DFT results

4H-SiC (P6_3mc, No. 186), phosphorus–vacancy defect pair (P(Si)–v(Si)), on the hexagonal site of Si and the quasi-cubic site of Si, net spin 2 μB at charge +1 and 3 μB at charge 0, in a metastable form at charge +1 | r2SCAN (remark: the same atoms are lower as another defect; may be a broken-symmetry spin state; the spin is unsure) | generalized coordinate change ΔQ, charge states +1/0 0.66 amu^½ Å | maximum displacement of any atom between the q = +1 and q = 0 geometries 0.09 Å
α-Al2O3 (R-3c), C on Al's site, net spin 1 μB at charge -2 and 2 μB at charge -3 | HSE06 (remark: one charge is never the lowest (negative U); the spin is unsure) | generalized coordinate change ΔQ, charge states -2/-3 2.24 amu^½ Å | maximum displacement of any atom between the q = -2 and q = -3 geometries 0.38 Å
Si, platinum–antimony defect pair (Pt(Si)–Sb(Si)), net spin 0 μB at charge +1 and 1 μB at charge 0 | HISS | generalized coordinate change ΔQ, charge states +1/0 2.04 amu^½ Å | maximum displacement of any atom between the q = +1 and q = 0 geometries 0.12 Å
zircon-type HfSiO4, nitrogen-on-oxygen substitution (N(O)), net spin 1 μB at charge +2 and 0 μB at charge +1, in a metastable form at charge +2 | HSE06 (remark: one charge is never the lowest (negative U); the same atoms are lower as another defect; the spin is unsure) | generalized coordinate change ΔQ, charge states +2/+1 2.53 amu^½ Å | maximum displacement of any atom between the q = +2 and q = +1 geometries 0.20 Å